Simulation summary

DFT-r2SCAN gives Dy4 S12 Si3 (#14) an electron density-of-states effective mass of 2.1 m_0, an effective conduction band density of states (300 K) of 7.7e+19 cm⁻³, an energy separation to the next conduction band of 0.00 eV, a m$_h$* of 3.3 m_0, an effective hole mass for density of states calculations of 4.2 m_0 and an effective valence band density of states (300 K) of 2.2e+20 cm⁻³. DFT-r2SCAN predicts that Bi1 Ru1 Sc4 (#15) has an E$_{form}$ of -0.53 eV per atom. DFT-HSE06 predicts that Ag2Cu2F7 (Fd-3m) has a calculated E$_{gap}$ of 0.00 eV. DFT-r2SCAN predicts that terbium aluminum borate (#155) has a G of 90.5 GPa, an elastic modulus of 237 GPa, a Poisson ratio of 0.31, a crystallographic density D$_x$ of 4.38 g/cm^3, a bulk modulus −V(∂P/∂V) of 197 GPa and a universal elastic anisotropy index of 0.80. DFT-r2SCAN predicts that F8 K1 Na2 Th1 (#119) has a resistivity × MFP, worst axis of 776 ×10⁻¹⁶ Ω m² and a transport spin polarization of -100 %. r²SCAN+rVV10 gives Ba4 Ir1 Se1 (#12) a bare intraband plasma frequency ħω_p of 1.66 eV, a lowest principal unscreened plasma frequency of 1.16 eV, a lowest plasmon energy of 7.70 eV, a solar absorptance at zero transmittance of 68 %, a visible light transmittance of a 10 nm film of 62 % and a width of the hyperbolic region of 0.00 eV. r²SCAN+rVV10 predicts that Ge1 Na2 Te4 U1 (#10) has a cell volume per atom of 30.6 Å³/atom. DFT-r2SCAN predicts that Al4 Fe3 (#139) has an ε$_2$^inter(0.5 eV) of 18, an ε$_2$^inter(0.75 eV) of 18, an ε$_2$^inter(1 eV) of 18, an ε$_2$^inter(1.25 eV) of 18, an ε$_2$^inter(1.5 eV) of 19 and an ε$_2$^inter(2 eV) of 20. DFT-r2SCAN predicts that Ge1 In1 La4 (#15) has a net magnetic moment μ of 0.00 Bohr magnetons per atom. DFT-r2SCAN predicts that Ag3 Cl2 F6 Tl1 (#12) has an average QTAIM atomic volume of Tl of 15.9 Å^3, an average QTAIM atomic volume of Ag of 17.0 Å^3, an average QTAIM atomic volume of Cl of 25.6 Å^3 and an average QTAIM atomic volume of F of 15.0 Å^3. DFT-r2SCAN predicts that As2 La1 Mn2 (#139) has an E$_F$-referenced center of mass of the occupied As 4s partial DOS of -11.77 eV, an As 4p orbital occupancy per atom of 4.0 and an E$_F$-referenced center of mass of the occupied As 4p partial DOS of -3.73 eV. DFT-r2SCAN gives N4 Nb1 Sc3 (#65) a DOS at E$_F$ of 0.23 per eV per atom. DFT-r2SCAN gives Cr7 Ta6 (#166) a calculated band gap with SOC of 0.00 eV. r²SCAN+rVV10 predicts that C$_5$H$_5$ClNO$_4$Re (#14) has an absolute value of the nuclear quadrupole coupling constant of rhenium of 188 MHz, a highest ν$_{NQR}$(Re) of 52.1 MHz, a chlorine electric field gradient (V$_{zz}$) of 37.0 ×10²¹ V/m², a η$_Q$(Cl) of 0.17, an absolute value of the nuclear quadrupole coupling constant of chlorine of 73.0 MHz and a highest ν$_{NQR}$(Cl) of 36.7 MHz. r²SCAN+rVV10 predicts that Am1 Br1 Cl2 (#6) has a μ$_{0M}$ of 0.67 T. DFT-r2SCAN predicts that Li1 Ru1 Sn4 (#140) has a bare intraband plasma frequency ħω_p of 3.65 eV, a lowest principal unscreened plasma frequency of 2.94 eV, a lowest plasmon energy of 14.67 eV, a solar absorptance at zero transmittance of 46 %, a visible light transmittance of a 10 nm film of 17 % and a width of the hyperbolic region of 0.00 eV. r²SCAN+U predicts that vanadium dioxide (#29) has a μ$_{0M}$ of 0.40 T. r²SCAN+rVV10 gives Cl1 Cs1 O2 Rb1 (#8) a cell volume per atom of 28.4 Å³/atom. DFT-r2SCAN gives Hf1 P2 Sc2 (#127) a slope of ln(magnetic moment) vs. ln(volume) of 2.56 and a bulk modulus −V(∂P/∂V) of 114 GPa. DFT-r2SCAN predicts that Ca3Rh2Ge4 (C2/m) has an elastic stiffness C44 of 36.8 GPa, an elastic stiffness C55 of 41.8 GPa, an elastic stiffness C66 of 51.0 GPa, an elastic stiffness C15 of 9.7 GPa, an elastic stiffness C25 of -7.6 GPa and an elastic stiffness C35 of -18.2 GPa. DFT-r2SCAN predicts that Ir2 Ta1 V1 (#123) has a Ta 5d orbital occupancy per atom of 3.9, an E$_F$-referenced center of mass of the occupied Ta 5d partial DOS of -3.35 eV, a V 3d orbital occupancy per atom of 3.8, an E$_F$-referenced center of mass of the occupied V 3d partial DOS of -2.04 eV, an Ir 5d orbital occupancy per atom of 7.9 and an E$_F$-referenced center of mass of the occupied Ir 5d partial DOS of -3.50 eV. r²SCAN+rVV10 gives C$_{14}$H$_{19}$NO$_4$ (#2) an electron density-of-states effective mass of 5.1 m_0, an effective conduction band density of states (300 K) of 2.9e+20 cm⁻³, an energy separation to the next conduction band of 0.16 eV, a m$_h$* of 11 m_0, an effective hole mass for density of states calculations of 8.6 m_0 and an effective valence band density of states (300 K) of 6.4e+20 cm⁻³. r²SCAN+rVV10 gives Ce1 Li1 Se3 Tl1 (#11) a Se 4p orbital occupancy per atom of 4.6 and an occupied Se 4p band centre relative to the VBM of -1.52 eV. DFT-r2SCAN predicts that Ga1 Pd2 Pt6 (#136) has an E$_{form}$ of -0.23 eV per atom.